Calculated properties

We ran mBEEF on Ba4HfSnO8 (space group Cmmm) (remark: doubtful: it includes the strain energy of another functional's geometry) and found that its excess enthalpy over a mechanical mixture of I4/mmm Ba2SnO4 and I4/mmm Ba2HfO4 is -4.403 meV/atom.
We ran r2SCAN on Co4Si (space group I4/m, tetragonal) (-1% uniaxial strain along [001]) and found that its average DOS within approximately ±0.2 eV of the Fermi level is 0.730 states/eV per atom, its spin polarization near the Fermi level is -53.38 %, its largest atomic spin magnetic moment is 1.669 Bohr magnetons, its strain energy per atom is 0.568 meV/atom and its σ_uniaxial (tensile > 0) is -1.485 GPa.
When Ti2Pt2Ni2InAl (space group P-4m2) (at 6 GPa) is calculated with MACE-MPA-0 (machine-learned potential), the lowest optical-branch frequency at the BZ center (negative for an imaginary mode) is 77.39 cm^-1.
We ran LDA on hexagonal Sb2Te (space group P-3m1, trigonal) (+1% biaxial strain in the (0001) plane) and found that its average DOS within approximately ±0.2 eV of the Fermi level is 0.058 states/eV per atom.
We ran optB88-vdW on BiGaSb2S6 (space group R3m, rhombohedral) (on the lattice of BiInSb2S6) and found that its calculated electronic band gap is 0.58 eV.
When LiAg2NbS4 (space group P-42m, tetragonal) is calculated with optB88-vdW, the electron band mass is 1.31 m_0.
When WMoCo2 (space group Cmmm, orthorhombic) (on the lattice of TaMoCo2) is calculated with HSE06, the average DOS within approximately ±0.2 eV of the Fermi level is 0.389 states/eV per atom, the spin polarization near the Fermi level is -1.62 % and the largest atomic spin magnetic moment is 1.939 Bohr magnetons.
When Ca5MgSe6 (space group Cm, monoclinic) is calculated with rMS-RPBEl, the electron band mass is 0.33 m_0.
We ran PBEsol+DMFT on MoVP (space group P-62m) and found that its calculated electronic band gap is 0.00 eV.
We ran HISS on Ga3B4P7 (space group I-4m2, tetragonal) (-3% biaxial strain in the (100) plane, other dimensions held) and found that its calculated minimum vertical band gap is 0.898 eV, its strain energy per atom is 31.68 meV/atom and its mean in-plane normal stress in the tension-positive convention is -12.13 GPa.
We ran r2SCAN+rVV10 on HgMg3Se3Te (space group P3m1, trigonal) and found that its direction-averaged hole mass mh (harmonic mean) is 0.284 m_0.
We ran HSE06 on Na2LiH2At (space group I4/mmm, tetragonal) and found that its calculated electronic band gap is 3.92 eV.